Computed values

| formula | symmetry | system | theory | result | expt. |
|---|---|---|---|---|---|
| CaZn2AlSi | I-4m2 | - | DFT-r2SCAN | lattice constant a 4.018 Å; lattice constant c 11.23 Å; density 4.140 g/cm³; mean distance to the nearest neighbour 2.620 Å | - |
| CoPd5 | Cmmm | - | DFT-r2SCAN | lattice constant a 3.829 Å; lattice constant b 11.65 Å; lattice constant c 3.901 Å; density 11.28 g/cm³; mean distance to the nearest neighbour 2.696 Å | - |
| Li2BeSiTe4 | I-4 | P = 4 GPa | DFT-r2SCAN | lattice constant a 6.095 Å; lattice constant c 10.76 Å; density 4.666 g/cm³; mean distance to the nearest neighbour 2.469 Å; shortest distance from Li to its first shell of neighbours 2.627 Å; longest distance from Li to its first shell of neighbours 2.664 Å | - |
| MgCdZnO3 | P-3m1 | -2% uniaxial strain along [0001] | DFT-r2SCAN | lattice constant a 3.114 Å; lattice constant c 15.09 Å; density 6.553 g/cm³; mean distance to the nearest neighbour 2.161 Å; shortest distance from Mg to its first shell of neighbours 2.123 Å; longest distance from Mg to its first shell of neighbours 2.133 Å | - |
| Ra2SeF2 | I4/mmm | - | DFT-HSE06 | lattice constant a 4.317 Å; lattice constant c 14.30 Å; density 7.093 g/cm³; mean distance to the nearest neighbour 2.892 Å; mean distance from Se to its 20 nearest neighbours 3.978 Å | - |
| Zr2Au3 | P4/nmm | - | DFT-r2SCAN | lattice constant a 3.564 Å; lattice constant c 15.13 Å; density 13.37 g/cm³; mean distance to the nearest neighbour 2.899 Å | - |
| MAX-phase Ti2GaN | - | - | DFT-r2SCAN | lattice constant a 2.997 Å; lattice constant c 13.25 Å; density 5.782 g/cm³; mean distance to the nearest neighbour 2.252 Å; shortest distance from Ga to another atom 2.767 Å | a = 3 Å (hexagonal), density = 5.75 g/cm³ (hexagonal, from lattice parameters) |
| Ti4ZnInN2 | P-6m2 | - | DFT-r2SCAN | lattice constant a 3.043 Å; lattice constant c 13.61 Å; density 6.077 g/cm³; mean distance to the nearest neighbour 2.282 Å | - |
| ordered Ga0.25Al0.75P0.75As0.25 | Pmm2 | - | DFT-r2SCAN | lattice constant a 3.906 Å; lattice constant b 3.906 Å; lattice constant c 11.04 Å; density 3.142 g/cm³; mean distance to the nearest neighbour 2.384 Å | - |
| Bi2Se3 | P21/m | - | DFT-r2SCAN | lattice constant a 7.390 Å; lattice constant b 4.162 Å; lattice constant c 10.38 Å; density 6.811 g/cm³; mean distance to the nearest neighbour 2.849 Å; β of the conventional cell 90.36 ° | Bi2Se3 (R-3m): density = 7500 kg/m³ |
| antiperovskite Mn4N | - | - | DFT-r2SCAN | lattice constant a 3.985 Å; density 6.136 g/cm³; mean distance to the nearest neighbour 2.157 Å; mean distance from Mn to its 2 nearest neighbours 2.199 Å | a = 3.868 Å (ε, cubic perovskite type, powder, Debye-Scherrer X-ray diffraction), density = 6.789 g/cm³ (X-ray density) |
| Ga2AlAs3 | P3m1 | at 2 GPa | DFT-r2SCAN | lattice constant a 3.976 Å; lattice constant c 9.738 Å; density 4.872 g/cm³; mean distance to the nearest neighbour 2.433 Å; shortest distance from As to its first shell of neighbours 2.430 Å; longest distance from As to its first shell of neighbours 2.438 Å | - |